The reaction [C4H9S]* + TaCl5 → Cl* + [C4H9S]TaCl4 at a full inhibitor layer of butanethiol (bound by BuSH → C4H9S* + ½ H2; 6.1 per nm²) on W (110), bare (supercell area 1.48 nm², p_gas = 10 Pa) was studied in transition-state theory on r2SCAN+rVV10 (remark: not checked against measurements; from a constrained structure, not a true saddle; the final products' energy is unknown; with estimated vibrations), where its log10 of the net rate per site in s⁻¹, ignoring competing reactions (250 °C) equals -28.8, its log10 of the net rate per site in s⁻¹, ignoring competing reactions (400 °C) equals -22.6 and its log10 of the net rate per site in s⁻¹, ignoring competing reactions (550 °C) equals -18.6.
The reaction O-H* + Ru(EtCp)2 → O-Ru(EtCp)* + EtCpH (Ru(EtCp)2 = bis(ethylcyclopentadienyl)ruthenium) at a full inhibitor layer of (dimethylamino)dimethyl(3,3,3-trifluoropropyl)silane (bound by SiMe2(C2H4CF3)(NMe2) + H* → SiC5H10F3* + C2H7N; 2.1 per nm²) on amorphous SiO2 surface with an OH density of 4.1 nm⁻² (supercell area 1.45 nm², p_gas = 10 Pa) was studied in transition-state theory on rev-vdW-DF2//r2SCAN+rVV10 (remark: not checked against measurements; an unconfirmed saddle; one patch of a glass that a learned potential made; the separated products may be too high; the slab has a lower form; with estimated vibrations), where its log10 of the net rate per site in s⁻¹, ignoring competing reactions (150 °C) equals -30.3, its log10 of the net rate per site in s⁻¹, ignoring competing reactions (250 °C) equals -25.2 and its log10 of the net rate per site in s⁻¹, ignoring competing reactions (350 °C) equals -21.6.
The reaction [CHO2]* + HfCl4 → Cl* + [CHO2]HfCl3* at a full inhibitor layer of HCOOH (bound by HCOOH + OH* → CHO2* + H2O; 6.7 per nm²) on amorphous HfO2 with 6.7 OH per nm² (1.19 nm² cell, gas at 10 Pa) was studied in transition-state theory on rev-vdW-DF2//r2SCAN+rVV10 (remark: not checked against measurements; from a constrained structure, not a true saddle; in the adsorbed product the ligand only bridges to the surface; no saddle was found; one patch of a glass that a learned potential made; the product can fall back, so it assumes a further step that takes 1 s; with estimated vibrations), where its log10 of the net rate per site in s⁻¹, ignoring competing reactions (150 °C) equals -3.9, its log10 of the net rate per site in s⁻¹, ignoring competing reactions (250 °C) equals -5.7 and its log10 of the net rate per site in s⁻¹, ignoring competing reactions (350 °C) equals -6.9.
Within transition-state theory on rev-vdW-DF2//r2SCAN+rVV10, the reaction [C6H6O3P]* + Ru(tmm)(CO)3 → [C6H6O3P]Ru(tmm)(CO)2* + CO (Ru(tmm)(CO)3 = tricarbonyl(trimethylenemethane)ruthenium) at a full inhibitor layer of phenylphosphonic acid (bound by PhPO3H2 → PC6H6O3* + ½ H2; 4.5 per nm²), less one molecule per cell, on clean TiN (100) facet (supercell area 1.78 nm², p_gas = 10 Pa) (remark: not checked against measurements; a higher saddle may lie on the way; with estimated vibrations) is found to have a log10 of the net rate per site in s⁻¹, ignoring competing reactions (150 °C) of -33.6, a log10 of the net rate per site in s⁻¹, ignoring competing reactions (250 °C) of -27.6 and a log10 of the net rate per site in s⁻¹, ignoring competing reactions (350 °C) of -23.6.